Simulation summary

When TaNb2CN2 (C2) (+2.4% (100) biaxial strain) is calculated with LDA, the calculated bandgap energy is 0.00 eV.

When CsLuC2O6 (C2/c) (at 20 gigapascals) is calculated with HSE06@PBE, the calculated minimum direct band gap is 6.763 eV.